Computed values

tetragonal ordered Mg<sub>0.2</sub>Cd<sub>0.4</sub>Zn<sub>0.4</sub>O [I-4m2, tetragonal], (001) biaxial strain, ε = -0.8% by SCAN+rVV10 => atomic volume 13.3 Å3/atom
orthorhombic Hf<sub>5</sub>Pd [Cmmm, orthorhombic] by optPBE-vdW => heat of formation -0.16 eV atom⁻¹